Computed values

Rb2LiVCl6 (C2/m) by r2SCAN+U shifted to the HSE06 gap → refractive index at 589 nm (at 21° from a) 1.75, refractive index at 589 nm (along b) 1.76, refractive index at 589 nm (at 40° from c) 1.77
MgZnSeS (P3m1) by r2SCAN shifted to the HSE06 gap → refractive index at 589 nm (across c) 2.32, refractive index at 589 nm (along c) 2.27
RbTl2YCl6 (R3) by r2SCAN shifted to the HSE06 gap+SOC → refractive index at 589 nm (across c) 1.86, refractive index at 589 nm (along c) 1.82
K3EuV2O8 (P21/m) by r2SCAN shifted to the HSE06 gap → refractive index at 589 nm (at 31° from a) 1.82, refractive index at 589 nm (along b) 1.83, refractive index at 589 nm (at 30° from c) 1.86
RaPtCm2O5 (P4/mbm) by r2SCAN shifted to the HSE06 gap → refractive index at 589 nm (across c) 2.35, refractive index at 589 nm (along c) 2.40
Cs2SeBr2Cl4 (I4/mmm) by r2SCAN+rVV10 shifted to the HSE06 gap → refractive index at 589 nm (across c) 2.22, refractive index at 589 nm (along c) 2.52
K3PaTe4 (Cmmm) by r2SCAN+rVV10 shifted to the HSE06 gap → refractive index at 589 nm (along a) 2.50, refractive index at 589 nm (along b) 3.11, refractive index at 589 nm (along c) 3.22
TlOCl (Pmmn) by r2SCAN+rVV10 shifted to the HSE06 gap → refractive index at 589 nm (along a) 2.34, refractive index at 589 nm (along b) 2.31, refractive index at 589 nm (along c) 2.27